Calculated properties

Within DFT-r2SCAN, a Si vacancy with added 3 H near the interface of SiO2 on the polar faces of 4H-SiC (0.7 Å into the 4H-SiC from interface 1, the Si face, (0001), of 4H-SiC against SiO2) (remark: one site in one model; one charge is only metastable; the same calculation in HSE06 missed its lab check) is found to have a +1/0 trap level above the valence band edge of 4H-SiC of -0.25 eV.